Calculations on a Sc-on-Ti substitution in TiAuAl (F-43m) (1 in 8) with r²SCAN yield a lattice parameter along the a axis of 6.098 Å, a mean distance between the dopant and its 4 nearest neighbours of 2.696 Å and a ΔV/V (per-atom volumes) of 1.463 %.
With r²SCAN, we obtain for Pd$_2$Cu (001) (I4/mmm) (11.0 Å film) a surface energy per unit area of 1.68 J/m2.
With r²SCAN, we obtain for a Cl-on-O substitution in Ba$_2$CdPoO$_6$ (Fm-3m) (1 in 24) a calculated widest DOS gap near the Fermi level E$_F$ of 1.526 eV and a calculated E$_{LUMO}$ − E$_{HOMO}$ of 0.000 eV.
Calculations on Y$_4$CuIn (100) (P2$_1$/m) (10.4 Å film) with HSE06 yield an E$_{vac}$ − E$_F$ of 3.20 eV.
Calculations on the (010) surface of Sc3InGaN5 (Imm2) (4.5 Å film) with HSE06 yield an electron affinity (EA) of 2.29 eV.
Calculations on KRh$_2$P$_2$ (101) (I4/mmm) (7.4 Å film) with PBEsol yield a calculated band-gap energy of 0.00 eV.
Calculations on GdAgCu$_4$ (F-43m) with PBEsol yield a DOS within ~0.4 eV of E$_F$ of 0.501 states/eV per atom, a degree of spin polarisation around E$_F$ of -10.77 % and a maximum spin magnetic moment on a single atom of 7.013 μ_B.
With PBEsol, we obtain for Ti$_2$MoP$_2$ (P4/mbm) a DOS within ~0.4 eV of E$_F$ of 0.607 states/eV per atom, a polycrystalline shear modulus in the Voigt-Reuss-Hill approximation of 111.6 GPa, a polycrystalline Young's modulus (Hill) of 280.5 GPa, an elastic stiffness coefficient c$_{11}$ of 342.7 GPa, an elastic stiffness coefficient c$_{12}$ of 113.2 GPa and an elastic stiffness coefficient c$_{13}$ of 134.7 GPa.
Calculations on a Zn-on-Al substitution (10-fold site) in LaMn$_4$Al$_8$ (C2/m) (1 in 16) with HSE12s (remark: not the ground state) yield a DOS within ~0.4 eV of E$_F$ of 0.331 states/eV per atom, a degree of spin polarisation around E$_F$ of -28.88 %, a total spin magnetic moment of the cell of 30.55 μ_B and a maximum spin magnetic moment on a single atom of 4.245 μ_B.
With HSEsol, we obtain for ErSeO$_3$Cl (010) (Pnma) (6.9 Å film) a total magnetic moment per atom of 0.50 μ_B/atom.
With PBEsol, we obtain for LaPdAg$_2$In$_4$ (10-10) (R-3m) (4.0 Å film) a surface energy per unit area of 1.01 J/m2.
With rMS-RPBEl, we obtain for a (001) slab of roterbärite (CuPdBiSe$_3$) (13.3 Å film) (remark: doubtful: it includes the strain energy of another functional's geometry) a surface energy per unit area of 0.10 J/m2.
Calculations on a Br-on-Se substitution (site 4 of 4) in TaMo$_3$Se$_8$ (P-6m2) (1 in 24) with r2SCAN+D3(BJ) yield a DOS within ~0.4 eV of E$_F$ of 0.361 states/eV per atom.
With TM, we obtain for tetragonal scheelite BiVO$_4$ an E$_f$ of -2.05 eV per atom.
With HSE03, we obtain for Sc$_4$RhAu$_2$Ag (11-20) (R-3m) (11.8 Å film) a calculated band-gap energy of 0.00 eV.
Calculations on Au$_2$Cu$_3$Al$_2$ (001) (C2/m) (12.6 Å film) with r2SCAN+SOC (remark: doubtful: it includes the strain energy of another functional's geometry) yield a surface energy per unit area of 1.27 J/m2.
Calculations on a neutral In vacancy in Y6In2O (Fm-3m) (36-atom cell, from the pure elements) with HSE06 (remark: doubtful: it includes the strain energy of another functional's geometry) yield a formation energy E$_f$ of 3.91 eV.
Calculations on InGaPSb (11-20) (P3m1) (6.3 Å film) with PBEsol+D3(BJ) yield an electron affinity (EA) of 4.65 eV.
With r²SCAN, we obtain for a C-on-N substitution (6-fold site) in Ba$_2$VN$_3$ (Cmcm) (1 in 18) a total spin magnetic moment of the cell of 1 μ_B and a maximum spin magnetic moment on a single atom of 0.368 μ_B.
With r2SCAN+D3(BJ), we obtain for a 2D form of SbSe$_2$ (C2/m) (1 layer) an electron effective mass of 0.36 m₀.
With PBEsol, we obtain for a neutral Sn-site vacancy (10-fold site) in Sr$_3$In$_8$Sn$_3$ (C2/m) (28-atom cell) a mean outward NN displacement Δr around the defect of -0.170 Å and a max. displacement of host atoms of 0.704 Å.
With BEEF-vdW, we obtain for a (110) surface slab of ThAu$_2$In (about 12 Å thick, with Pd for the outermost Au) a DOS within ~0.2 eV of E$_F$ of 0.572 states/eV per atom.
With optB88-vdW, we obtain for Au$_4$Sn$_2$Bi$_3$ (C2/m) a calculated band-gap energy of 0.00 eV.
Calculations on a Bi-on-Se substitution in a sheet of MgPSe$_3$ (1 in 24) with r2SCAN+D3(BJ) (remark: doubtful) yield an E$_{vac}$ − E$_{VBM}$ of 5.64 eV.
Calculations on a neutral Se vacancy (site 2 of 4) in Cd2ZnSSe2 (P3m1) (36-atom cell, from the pure elements) with PBEsol+D3(BJ) (remark: doubtful: it includes the strain energy of another functional's geometry) yield a formation energy E$_f$ of 2.67 eV.
With MS-PBEl, we obtain for a neutral Al-site vacancy (site 3 of 3) in ScAl$_2$N$_3$ (P-6m2) (48-atom cell) (remark: doubtful: the moment doesn't fit the electron count, so bands are partly filled on this k-mesh) a total spin magnetic moment of the cell of 2.376 μ_B and a maximum spin magnetic moment on a single atom of 0.411 μ_B.
With PET-MAD-S 1.6 (machine-learned potential), we obtain for a neutral Pt-on-Ag antisite in HfPt$_6$Ag (P4/mmm) (32-atom cell, from the pure elements) a formation energy E$_f$ of 0.18 eV.
With r2SCAN+SOC, we obtain for Zr$_3$NbBi (001) (C2/m) (11.0 Å film) (remark: doubtful: it includes the strain energy of another functional's geometry) a surface energy per unit area of 0.74 J/m2.
Calculations on a Ga-on-Zn substitution (site 1 of 5) in CuZn$_{15}$ (P-6m2) (1 in 45) with BEEF-vdW (remark: doubtful: it includes the strain energy of another functional's geometry) yield a substitution energy of 0.22 eV.
With PBEsol, we obtain for a Zr-on-Sr substitution (site 1 of 2) in SrSn$_3$ (R-3m) (1 in 8) a lattice parameter along the a axis of 6.770 Å, a c-axis length of 32.87 Å, a mean distance between the dopant and its 12 nearest neighbours of 3.310 Å and a ΔV/V (per-atom volumes) of -2.662 %.
Calculations on a Sb-on-Ga substitution in GaAs (1 in 16) with r²SCAN yield a lattice parameter along the a axis of 5.725 Å, a mean distance between the dopant and its 4 nearest neighbours of 2.753 Å and a ΔV/V (per-atom volumes) of 3.125 %.
With MACE-MPA-0 (machine-learned potential), we obtain for a Co-on-Ni substitution (site 1 of 3) in Pt$_5$Ni$_3$Si$_8$ (Pm) (1 in 6) a substitution energy of -0.21 eV.